DFT results

r2SCAN meta-GGA run on Sc3Hf in Pmm2 finished: average Bader charge of Sc = 0.85 e, average Bader charge of Hf = -2.42 e
r2SCAN meta-GGA run on SrPd3P in No. 129 finished: formation energy per atom = -0.85 eV per atom
r2SCAN meta-GGA run on Ca2YMgO in No. 123 finished: lightness (L*) = 74, CIELAB a* = -1, CIELAB b* (+ yellow, − blue) = -2, metric chroma C*_ab = 2
r2SCAN meta-GGA run on AgAuSe in No. 63 finished: electric field gradient (EFG) V_zz at silver nuclei = 8.93 ×10²¹ V/m², Ag-site field-gradient asymmetry parameter = 0.98, electric field gradient (EFG) V_zz at selenium nuclei = -14.2 ×10²¹ V/m², Se-site field-gradient asymmetry parameter = 0.25